Computed values

crystal  system  functional  remark  slab HOMO energy vs. vacuum before reaction [eV]  slab LUMO energy relative to vacuum before the reaction step [eV]
bare, siloxane-bridged (0001) surface of α-quartz SiO2  reaction H2O → OH* + H* (dissociative adsorption), 1.44 nm² cell  r2SCAN+rVV10  one edge is a state of the slab's back  -8.78  -2.26